Computed values

a single Rh adatom on bare monoclinic HfO2(-111) was studied in r²SCAN+rVV10, where its d_min(adatom–O) at the saddle point of the lowest-energy hopping path equals 2.11 Å, its perpendicular height at the transition state for the most favourable hop, referenced to the clean surface's highest atom equals 0.79 Å, its QTAIM (Bader) charge at the saddle point of the lowest-barrier hop equals 0.13 e and its absolute Hirshfeld spin moment of the adatom at the saddle point of the easiest hop equals 0.96 μB.
a single Rh adatom on bare α-quartz SiO2(0001), closed by siloxane bridges was studied in r²SCAN+rVV10 (remark: functionals disagree on its spin), where its d_min(adatom–O) at the saddle point of the lowest-energy hopping path equals 2.27 Å, its perpendicular height at the transition state for the most favourable hop, referenced to the clean surface's highest atom equals 1.86 Å, its QTAIM (Bader) charge at the saddle point of the lowest-barrier hop equals 0.06 e and its absolute Hirshfeld spin moment of the adatom at the saddle point of the easiest hop equals 1.05 μB.
Within r²SCAN+rVV10, an individual indium atom adsorbed on TiN(111) with a full oxygen adlayer continuing the nitrogen sublattice (remark: an idealized termination) is found to have a d_min(adatom–O) at the saddle point of the lowest-energy hopping path of 2.40 Å, a perpendicular height at the transition state for the most favourable hop, referenced to the clean surface's highest atom of 1.99 Å, a QTAIM (Bader) charge at the saddle point of the lowest-barrier hop of 0.83 e and an absolute Hirshfeld spin moment of the adatom at the saddle point of the easiest hop of 0.00 μB.
Within r²SCAN+rVV10, an isolated Ti adatom on the bare MgO(100) surface is found to have a d_min(adatom–O) at the saddle point of the lowest-energy hopping path of 2.31 Å, a perpendicular height at the transition state for the most favourable hop, referenced to the clean surface's highest atom of 2.00 Å, a QTAIM (Bader) charge at the saddle point of the lowest-barrier hop of 0.11 e and an absolute Hirshfeld spin moment of the adatom at the saddle point of the easiest hop of 1.82 μB.